r²SCAN predicts that a neutral vacancy on the calcium sublattice (V(Ca)) in tetragonal ordered Sr0.5Ca0.5RuGe (space group P4mm) (supercell size: 24 atoms, reference: pure elements) has a formation energy E_f of 2.38 eV.
r²SCAN predicts that marcasite-type ruthenium dinitride has a D(E) averaged from about 0.4 eV below to about 0.4 eV above EF of 0.437 states/eV per atom.
PET-OMat-S (machine-learned potential) gives monoclinic ordered SrS0.25Se0.75 (space group P2/c) a frequency of the lowest Γ-point optical mode (negative values denote imaginary frequencies) of 69.52 cm-1.
r²SCAN predicts that a strontium substitutional on sodium (Sr(Na)) in double perovskite LaMgNaO6W (space group C2/m) (1/4 substitution) has a unit cell dimension a of 7.813 Å, a length of lattice vector b of 7.894 Å, a cell length c of 7.866 Å, a ⟨d⟩ from the doped site to its 4 NNs of 2.623 Å and a relative change in mean atomic volume of 0.940 %.
HSE06 gives a (10-10)-oriented surface of hexagonal AgBiYb (space group P63mc) (t_film = 8.3 Å) (remark: doubtful: it includes the strain energy of another functional's geometry) a surface energy per unit area of 0.78 J/m^2.
r²SCAN predicts that a (101)-oriented surface of tetragonal triuranium silicide (t_film = 7.3 Å) has a surface energy per unit area of 1.82 J/m^2.
PET-OMAD-S (machine-learned potential) gives a neutral vanadium antisite on the tungsten site (site 2 of 2) in hexagonal N5V2W3 (space group P-6m2) (supercell size: 40 atoms, reference: pure elements) a formation energy E_f of -2.71 eV.
PET-MAD-S 1.6 (machine-learned potential) predicts that a neutral Cu vacancy in ScTiCu4Al2 (space group Fddd) (32-atom cell, from the pure elements) has a formation energy E_f of 0.79 eV.
HSE06 gives a tin substitutional on phosphorus (Sn(P)) (site 2 of 3) in orthorhombic Al2As3In4P3 (space group Pmm2) (1/6 substitution) (remark: doubtful: it includes the strain energy of another functional's geometry) a ΔE_sub of 2.23 eV.
LDA gives a (11-20)-oriented surface of rhombohedral ordered Cd0.5Hg0.5O (space group R-3m) (t_film = 7.0 Å) an E_vac − E_CBM of 4.51 eV.
BEEF-vdW predicts that a (101)-oriented surface of tetragonal Pd4Sc5Zn (space group P4/mmm) (t_film = 9.6 Å) has an E_vac − EF of 3.88 eV.
LMBJ gives a germanium substitutional on silicon (Ge(Si)) in rhombohedral In2O6SiZn (space group R-3) (1/4 substitution) a computed largest gap near EF of 3.633 eV and a computed HOMO-LUMO gap of 3.633 eV.
PBEsol gives orthorhombic ordered Sc0.5In1.5TiZnN (space group Fmmm) an average volume per atom of 16.7 Å³/atom.
PBEsol predicts that a neutral vacancy on the indium sublattice (V(In)) (site 3 of 3) in orthorhombic AlIn6Sb7 (space group Imm2) (supercell size: 28 atoms, reference: pure elements) has a formation energy E_f of 2.21 eV.
SCAN+rVV10 gives a neutral Au-on-Th antisite in K2ThAu2Te4 (space group C2/m) (36-atom cell, from the pure elements) (remark: doubtful: it includes the strain energy of another functional's geometry) a formation energy E_f of 5.86 eV.
MACE-MPA-0 (machine-learned potential) predicts that a neutral Fe-on-Co antisite in FeCoNi2 (space group P-3m1) (36-atom cell, from the pure elements) has a formation energy E_f of -0.16 eV.
HSE03 predicts that the (001) surface of KAuCl4 (space group P21/c) (6.0 Å film) (remark: doubtful: it includes the strain energy of another functional's geometry) has a surface energy per unit area of 0.07 J/m^2.
TM predicts that tetragonal BiO8SbV2 (space group I-4) has an electron effective mass of 1.01 m0.
PBEsol predicts that a palladium substitutional on iridium (Pd(Ir)) (site 1 of 3) in orthorhombic Ir4MgSb3Sr2 (space group C222) (1/12 substitution) has a D(E) averaged from about 0.4 eV below to about 0.4 eV above EF of 0.542 states/eV per atom.
r²SCAN gives triclinic Co3FeMo (space group P1) a ρ of 9.098 g/cm^3, an average nearest-neighbor distance ⟨dNN⟩ of 2.476 Å, an avg. distance from Fe to its 14 NNs of 2.705 Å and an avg. distance from Co to its 14 NNs of 2.704 Å.
rev-vdW-DF2 gives Hg substituting for In (next to 1 As and 5 Sb) in In7As3Sb4 (space group C2/m) (1 in 21) (remark: doubtful: it includes the strain energy of another functional's geometry) a ΔE_sub of 0.39 eV.
r2SCAN+SOC gives the (110) surface of Rh3PtAl4 (space group P4/mmm) (10.4 Å film) a computed energy gap of 0.00 eV.
HSE06 predicts that a gallium substitutional on aluminum (Ga(Al)) (site 1 of 2) in orthorhombic Al2AsIn4P5 (space group Pmm2) (1/4 substitution) has a computed HOMO-LUMO gap of 1.635 eV.
PET-MAD-S 1.6+D3(BJ) (machine-learned potential) gives Rb2SiH5F (space group I4mm) a Hill shear modulus of 10.18 GPa, a Young's modulus (Voigt–Reuss–Hill average) of 26.08 GPa, a c11 of 40.32 GPa, a c12 of 12.02 GPa, a c13 of 11.86 GPa and a c33 of 28.46 GPa.